Relaxed structures from a DFT study of an As dangling bond (backed by one As, one Ga and one In) near the interface of Al2O3 on As-terminated In0.5Ga0.5As(001)

They can include metastable forms and reference structures, such as a clean host or a free molecule. Learned potentials proposed many of the starting structures, and made any amorphous part.

A reaction's end (Al58As56Ga24H4In24O81), relaxed in r2SCAN:
247
Lattice="11.849 0 0 0 11.7451 0 -0.5169 -0.4714 31.2563" pbc="T T T"
As 0.94 0.739 0.216
As 7.936 2.062 0.226
As 4.132 4.701 0.193
As 8.122 7.743 0.25
As 10.658 4.834 0.4
H 5.242 5.724 0.38
As 0.679 6.503 0.502
As 3.475 9.352 0.631
As 9.608 9.701 0.639
In 11.808 2.752 1.573
In 5.793 8.718 1.574
Ga 2.653 11.464 1.609
In 5.724 2.936 1.696
Ga 8.527 0.001 1.758
Ga 2.632 5.707 1.911
Ga 9.012 5.938 1.859
In 11.695 8.611 1.9
As 4.109 1.298 3.024
As 10.089 1.383 3.121
As 7.395 4.416 3.118
As 4.191 7.184 3.196
As 7.262 10.169 3.224
As 1.424 4.111 3.309
As 1.402 10.133 3.317
As 10.139 7.28 3.523
Ga 8.697 2.83 4.596
Ga 2.855 2.72 4.696
In 5.725 5.714 4.714
Ga 2.815 8.636 4.697
In 11.594 11.618 4.693
In 5.664 11.663 4.663
In 11.729 5.643 4.797
Ga 8.661 8.746 4.792
As 7.332 1.362 6.103
As 1.431 1.291 6.151
As 4.18 4.196 6.187
As 10.033 4.225 6.179
As 1.464 7.181 6.194
As 7.295 7.223 6.187
As 4.137 10.147 6.164
As 10.049 10.176 6.23
Ga 8.678 -0.09 7.634
In 11.686 2.775 7.629
Ga 2.807 5.694 7.635
Ga 8.685 5.747 7.632
In 5.775 2.767 7.683
In 5.727 8.699 7.678
In 11.678 8.653 7.655
Ga 2.772 11.58 7.654
As 4.154 1.294 9.133
As 10.072 1.329 9.099
As 1.42 4.26 9.103
As 7.342 4.289 9.131
As 4.145 7.17 9.103
As 10.052 7.195 9.119
As 1.423 10.123 9.136
As 7.34 10.181 9.12
In 11.665 -0.135 10.588
Ga 2.789 2.792 10.572
Ga 8.737 2.818 10.559
In 5.723 5.737 10.622
In 11.639 5.699 10.587
Ga 2.779 8.607 10.584
Ga 8.703 8.707 10.594
In 5.758 -0.143 10.653
As 1.398 1.369 12.04
As 1.373 7.167 12.047
As 4.186 10.036 12.044
As 7.385 1.395 12.054
As 4.135 4.24 12.088
As 10.089 4.203 12.094
As 7.322 7.231 12.058
As 10.091 10.158 12.076
Ga 2.782 -0.19 13.371
Ga 8.78 -0.027 13.523
Ga 2.691 5.67 13.527
Ga 8.687 5.723 13.458
In 5.809 2.837 13.579
In -0.179 8.657 13.561
In -0.15 2.785 13.654
In 5.761 8.635 13.665
As 4.152 1.237 14.808
As 10.009 7.141 14.942
As 1.439 10.204 14.906
As 7.455 10.258 14.949
As 3.995 7.128 14.994
As 7.336 4.414 15.075
As 10.157 1.311 15.192
As 1.391 4.271 15.177
In 5.633 -0.215 16.387
Ga 2.789 2.542 16.397
Ga 2.702 8.723 16.44
Ga 8.831 8.763 16.404
Ga 8.741 2.943 16.475
In 5.524 5.706 16.585
In -0.167 5.955 16.583
In -0.08 11.452 16.695
As 6.579 7.976 17.506
H 8.428 0.333 17.737
As 7.33 1.381 17.744
As 2.134 0.617 17.793
As 4.573 3.494 17.773
As 4.681 9.621 17.918
As 0.933 7.856 18.01
As 10.757 9.365 18.063
As 9.996 4.548 18.199
Al 2.984 3.981 19.4
O 9.61 -0.229 19.744
O 1.377 4.678 19.731
Al -0.201 3.776 19.832
O 6.844 5.852 19.781
Al 8.594 5.655 19.921
Al 6.891 7.826 19.871
O -0.01 1.989 19.973
Al 1.596 1.13 20.06
Al 7.458 1.749 20.154
O 6.957 9.586 20.201
O 4.484 0.386 20.336
O 8.718 7.439 20.365
Al 10.394 1.075 20.48
O 9.125 2.342 20.527
O 3.795 5.202 20.51
Al 8.316 10.677 20.479
Al 5.574 10.8 20.501
H -0.11 9.033 20.561
Al 4.501 2.011 20.722
O 2.736 2.561 20.663
O 6.113 2.817 20.695
Al 5.459 5.729 20.845
O 7.098 0.164 20.882
Al 2.104 5.9 20.95
O 5.471 7.494 21.077
O 1.223 -0.033 21.298
O 2.658 7.55 21.404
O 11.127 3.914 21.57
O 8.715 4.971 21.587
O 0.357 6.474 21.602
Al 9.716 8.21 21.598
O -0.223 8.992 21.553
O 9.164 9.868 21.842
Al 9.324 3.349 22.006
Al 4.188 8.317 21.99
O 4.727 10.036 21.97
O 10.537 0.727 22.264
Al 6.18 3.338 22.447
O 1.984 4.838 22.446
O 6.222 5.139 22.393
Al 1.163 7.869 22.383
Al 0.75 10.545 22.41
O 4.415 2.696 22.475
O 7.798 2.57 22.648
Al 0.187 5.03 22.599
Al 2.709 3.26 22.666
Al 7.9 5.905 22.902
O 9.298 7.174 22.968
O 1.911 9.421 23.034
Al 9.74 10.885 23.174
Al 11.429 1.887 23.291
O 1.231 2.513 23.26
Al 4.798 10.995 23.522
O 5.88 0.761 23.718
O 10.105 3.01 23.66
O 4.105 7.729 23.703
O 11.409 10.655 23.778
O 8.47 0.037 23.971
Al 7.459 1.493 24.002
O 3.519 0.523 24.076
O 1.224 7.342 24.082
O 7.094 7.088 24.188
O 6.114 3.153 24.3
O 11.44 5.197 24.29
O 6.135 10.022 24.33
Al 4.619 1.958 24.398
O 8.309 4.871 24.372
O 9.057 9.449 24.492
O 3.218 3.316 24.585
Al 8.808 7.729 24.609
Al 2.602 8.581 24.573
Al 5.401 7.188 24.764
O 3.773 9.982 24.814
O 0.032 1.344 24.916
Al 9.961 4.307 24.885
Al 7.716 10.457 24.922
Al 6.68 4.616 25.103
Al 1.542 2.396 25.164
O 5.125 5.486 25.254
Al 0.811 6.099 25.299
Al -0.128 -0.315 25.364
Al 3.027 -0.288 25.644
O 7.881 1.649 25.797
Al 3.603 4.62 25.785
O 2.468 5.899 25.908
O 9.576 6.972 25.936
O 1.364 10.721 25.899
Al 5.327 9.857 25.955
O 4.928 1.972 26.232
O 0.957 3.665 26.208
O 2.457 1.303 26.255
O 5.335 8.098 26.29
O 2.266 8.436 26.323
O 10.333 0.056 26.446
O 9.852 3.45 26.427
Al 9.505 1.664 26.592
O 7.119 10.252 26.559
O 6.819 4.079 26.746
Al 6.539 2.316 26.757
O 0.297 6.725 26.875
O 4.419 11.109 26.851
Al 10.584 7.553 27.234
O 11.151 9.256 27.233
Al 1.15 9.553 27.333
O 3.502 3.855 27.426
Al 3.493 2.033 27.516
Al 2.139 6.969 27.47
Al 1.098 3.653 27.947
Al 5.204 7.615 28.026
Al 10.634 10.83 27.963
O 3.835 6.516 28.224
Al 7.701 10.005 28.225
Al 9.69 3.701 28.291
Al 6.755 4.843 28.338
O 8.427 8.451 28.332
O 0.474 11.132 28.346
O 9.371 1.927 28.358
O 6.89 2.005 28.418
O 6.59 6.58 28.405
O 1.851 2.129 28.594
Al 4.749 11.203 28.622
O 11.351 4.095 28.665
O 8.465 4.909 28.747
O 1.674 5.295 28.671
O 1.766 8.437 28.654
O 9.052 11.111 28.683
O 10.351 6.749 28.822
O 4.697 9.151 28.761
O 4.45 1.328 28.876
Al 3.618 4.882 28.961
O 6.549 11.15 28.982
Al 8.447 6.856 29.089
Al 7.989 0.789 29.198
O 5.419 4.088 29.195
O 2.972 11.027 29.158
Al 1.556 0.458 29.336
Al -0.092 5.714 29.361
Al 3.057 9.266 29.577
Al 5.66 2.344 29.695
H 9.522 9.439 30.468
